DFT results

Compound	Space group	Theory	Density of states within about 0.4 eV of the Fermi level [states/eV per atom]	Spin polarisation near the Fermi level [%]	Largest spin moment on one atom [μB]
orthorhombic intermetallic MnWCr4	Pmma, orthorhombic	PBEsol	1.070	-11.95	2.557